Crystal  System  Method  Remark  Al–O bond length to the surface before the recoil [angstrom]  ⟨d(Al-F)⟩ to the surface before the kick [angstrom]  F–Al bond length to the surface before the recoil [angstrom]  Initial Al-F bond length within the group [angstrom]  net Bader charge on the group before the kick [e]  q_Bader of the kicked Al (before the kick) [e]
rearranged form of amorphous Al2O3 with F, then modified (O replaced by 2 F: 5.4 per nm²)  recoil ejection of AlF from the surface, AlF with its bridging ligands kicked collectively along the outward normal, 1 Al–O + 3 Al–F + 1 F–Al bonds to the surface, Al depth 2.14 Å below the top atom, cell area 1.11 nm², 0 K  DFT-r2SCAN  a learned potential made the glass  1.77  1.82  1.99  1.74  1.66  2.53